With r²SCAN+D3(BJ), we obtain for C₂H₆N₄Se₂ (space group P2₁/c) a unit cell dimension a of 6.239 Å, a lattice parameter b of 4.731 Å, a lattice parameter c of 11.89 Å, a crystal density of 2.568 g/cm^3, an average distance from each atom to its closest neighbor of 1.184 Å and a conventional unit-cell parameter β of 115.9 °.

With r2SCAN meta-GGA, we obtain for VPd₄Au₃ (space group Fmmm) ((001) in-plane biaxial strain of -2%) a unit cell dimension a of 5.574 Å, a lattice parameter b of 5.579 Å, a lattice parameter c of 16.09 Å, a crystal density of 14.17 g/cm^3, an average distance from each atom to its closest neighbor of 2.759 Å and a minimum first-shell distance around V of 2.750 Å.

With r²SCAN+rVV10, we obtain for CrP₂Se₆ (space group R3) a unit cell dimension a of 6.157 Å, a lattice parameter c of 19.95 Å, a crystal density of 4.470 g/cm^3 and an average distance from each atom to its closest neighbor of 2.233 Å.

With r²SCAN+D3(BJ), we obtain for Bi4Sb2Te9 (space group Cm) a unit cell dimension a of 20.99 Å, a lattice parameter b of 4.353 Å, a lattice parameter c of 14.49 Å, a crystal density of 7.204 g/cm^3, an average distance from each atom to its closest neighbor of 3.062 Å and a conventional unit-cell parameter β of 129.1 °.